| Compound | System | Method | Cl-H bond length in the molecule [Å] | Widening of the opening (mean in-plane move of the nearest atoms away from the guest) [Å] | Largest displacement of an atom of the sheet [Å] | Deformation energy of the sheet [eV] | Net spin moment [μB] |
|---|---|---|---|---|---|---|---|
| one HCl molecule on free-standing monolayer h-BN with a 13-atom hole (the three rings about one B) whose 9 rim atoms each carry one H | at the transition state for passing through | r²SCAN+rVV10 | 1.287 | 0.01 | 0.34 | 0.03 | 0.00 |